Formula  Space group  System  Theory  Remark  Result
isolated Cs atom on substrate-free 1T-PtSe₂ single layer with a cross-layer Se vacancy pair on nearest-neighbour top and bottom sites  -  -  RPBE on r2SCAN+rVV10 geometries  not checked against measurements  penetration barrier through the sheet from the landing site 3.78 eV
W  Im-3m  randomly placed Ag atoms on W sites, 6.0 per 100 lattice sites  DFT-PBEsol  -  g(E_F), electronic density of states per atom at the Fermi level 0.48 states/(eV atom)
Al2SiO5 on GaN(0001)  -  O atom (bonded to 1 Si at 1.67 Å and 2 Al at 1.76 to 1.79 Å; 3.1 Å from the defect's centre; 2.3 Å into the amorphous Al2SiO5 from the interface at the Ga face (0001) of GaN) at a Ga dangling bond (backed by three N) with added Cl (charge 0; 0.1 Å into the GaN from the interface at the Ga face (0001) of GaN) in a stack  HSE06 ΔSCF  atoms' shifts narrowly missed their lab check; one small model of the interface; includes a wider rearrangement of the stack  core-level shift (CLS) of O 1s from its mean binding energy inside the pristine (defect-free) amorphous Al₂SiO₅ 0.60 eV
hydroxyl-covered anatase TiO₂(001) with a terminal OH density of 4.7 × 10¹⁴ cm⁻²  -  surface Ti atom (bonded to 6 O; 1.5 Å below the adsorbate-free surface's top heavy atom) beside intact adsorbed HfI4, coverage 0.78 per nm²  PBEsol ΔSCF on r2SCAN+rVV10 geometries  its lab check passed, but had no case like this; the real surface's full reconstruction is left out; less sure, as electrons probably drifted into a level that the hole pulls down; less sure for a transition metal in a compound  Ti 2p3/2 CLS relative to the substrate component 0.17 eV
cubic FeCo  Pm3̄m  in shear on (110) along [001], other stresses relaxed  DFT-PBEsol  past the first instability in PBEsol  minimum eigenvalue of the acoustic tensor at 21% shear strain -0.4 GPa
β-ZrF4(100)  -  ligand transfer F* + HCOOH → HCOO* + HF, which hands HCOO to a top Zr atom (originally bonded to 6 F), 1.54 nm² cell  HSE06-D3(BJ)//r2SCAN+rVV10  r2SCAN+rVV10 missed its lab check on barriers; the product has a lower form; the saddle may be that of another motion  highest overall barrier between any state and a later state, with the desorption step counted 1.93 eV
monoclinic Ga₂O₃  -  Li_Ga-Si_Ga complex, charge +1, spin 1, on the Ga site with 4 O at a mean 1.84 Å and the Ga site with 4 O at a mean 1.84 Å, about C1 symmetry  PBEsol on HSE06 geometries  -  integrated spin density summed over all Ga sites -0.03 electrons; integrated spin density summed over all Li sites -0.01 electrons; integrated spin density summed over all O sites 2.04 electrons; integrated spin density summed over all Si sites 0.00 electrons
interstitial O near the interface of SiO₂ with Al₀.₂₅Ga₀.₇₅N of either polarity  -  0.5 Å into the amorphous SiO2 from interface 2, the N face, (000-1), of Al0.25Ga0.75N against SiO2, bonded to 1 Ga + 1 Si at charge +2, bonded to 1 Ga + 1 Si at charge -2, Fermi level at the VBM of Al0.25Ga0.75N, against O2 molecules  DFT (r2SCAN)  one site in one model; its depth differs with its charge; not checked against measurements  formation energy, charge state -1 2.81 eV
the reaction N2H4* + CH3O* → CH3OH* + NH2NH* on Hf/N-terminated HfN(100)  -  -  harmonic transition-state theory on rev-vdW-DF2  this method missed its lab check on barriers  log₁₀(k_−1/s⁻¹), reverse step, per site with θ = 1 for each reacting adsorbate, T = 300 °C 12.2
V_O near the a-SiO₂/1L-MoS₂ interface  -  3.2 Å into the amorphous SiO2 from interface 1, total charge 0, reaction: Si-Si + H2 → Si-H + H-Si  HISS  one path at one site in one model; may include a change elsewhere in the stack; not checked against measurements  E_IS relative to neutral site + H₂(g) -0.01 eV; apparent activation energy relative to the separated neutral site and gas-phase H₂ 2.42 eV; ΔE_FS vs. neutral site + H₂(g) -0.89 eV
hydrogen-terminated Si₀.₅Ge₀.₅ (100)-(2×1) with singly capped dimer atoms, modified by adding 3.3 × 10¹⁴ cm⁻² of HCl  -  recoil ejection of GeHSiCl3 from the surface, kick along the outward normal to the group GeHSiCl3 as a whole, which has 1 Ge-Ge and 1 Ge-Si bonds to the surface and whose Ge lies 3.46 Å below the highest atom, 1.22 nm² cell at 0 K, one trajectory after a recoil of 9.963 eV  r2SCAN molecular dynamics  -  GeHSiCl₃ center-of-mass kinetic energy along the surface normal at 178.99 fs 1.49 eV
gaseous Zr(MeCp)2(OMe)  -  name: methoxobis(methylcyclopentadienyl)zirconium  binary-encounter-Bethe (BEB) theory on G0W0 levels//ωB97X-D3(BJ)  not checked against measurements  total electron ionization (EI) cross-section maximum 41.5 Å²; electron energy E_max at peak ionization cross section 70 eV